{"formula": "TaMoN(001) slab", "sg": "P4/nmm, No. 129", "xc": "DFT (r2SCAN)", "surface energy [J/m2]": 1.43}
{"formula": "LaMg₃Ga₂(512̄) slab", "sg": "C2/m, No. 12", "xc": "DFT (r2SCAN)", "surface energy [J/m2]": 0.91}
{"formula": "Pr₆N₅(131) slab", "sg": "C2/m, No. 12", "xc": "DFT (r2SCAN)", "surface energy [J/m2]": 0.83}
{"formula": "Ag4TeSe5", "sg": "I4/m", "case": "(112) surface", "xc": "r²SCAN+rVV10", "surface energy [J/m2]": 0.58}
{"formula": "YAs₅O₁₄(001) slab", "sg": "Pnma, No. 62", "xc": "DFT (r2SCAN)", "surface energy [J/m2]": 0.38}
{"formula": "Cs₂In₄O₇(101̄0) slab", "sg": "P3̄1m, No. 162", "xc": "r²SCAN+rVV10", "surface energy [J/m2]": 0.88}
{"formula": "La₂CoC(001) slab", "sg": "Immm, No. 71", "xc": "DFT (r2SCAN)", "surface energy [J/m2]": 0.48}
{"formula": "ordered CuIn₀.₅Al₀.₅S₂(102) slab", "sg": "I4̄, No. 82", "xc": "DFT (r2SCAN)", "surface energy [J/m2]": 0.64}
{"formula": "CaCu4In", "sg": "F-43m", "case": "(100) surface", "xc": "DFT (r2SCAN)", "surface energy [J/m2]": 1.25}
{"formula": "ordered In₀.₈₇₅Al₀.₁₂₅As(311) slab", "sg": "F4̄3m, No. 216", "xc": "r²SCAN+rVV10", "surface energy [J/m2]": 0.87}
{"formula": "Sc₄Zn₃Ga(101̄4) slab", "sg": "R3̄m, No. 166", "xc": "DFT (r2SCAN)", "surface energy [J/m2]": 1.66}
{"formula": "TaNb₁₂Al₃(100) slab", "sg": "Pmmm, No. 47", "xc": "DFT (r2SCAN)", "surface energy [J/m2]": 2.33}